{"compound": "BaSrTi2O6", "space_group": "Fm-3m, #225", "method": "PET-OMAD-S+D3(BJ) (machine-learned potential)", "remark": "doubtful: the cell and its end members may not have kept one structure", "enthalpy of mixing ΔH_mix from the Pm-3m end members SrTiO3 and BaTiO3 [meV per atom]": 6.740}